Calculated properties

Task: estimate the ωB97X-D3(BJ) result for gaseous GeCl⁺ (singlet, cation of: chlorogermylidyne radical).
Answer: zero-point energy 0.033 eV and harmonic wavenumber 526 cm-1

Task: estimate the ωB97X-D3(BJ) result for gaseous GaH3(NCMe)⁻ (doublet, anion of: (acetonitrile)trihydridogallium).
Answer: zero-point energy 1.760 eV

Q: What does ωB97X-D3(BJ) give for gaseous FeO⁻ (quartet, anion of: iron monoxide)?
A: The zero-point energy is 0.052 eV and the harmonic wavenumber is 839 cm-1.

Q: What does ωB97X-D3(BJ) give for gaseous TaClBr (name: bromochlorotantalum) (remark: a ground state's spin is unsure)?
A: The zero-point energy is 0.043 eV.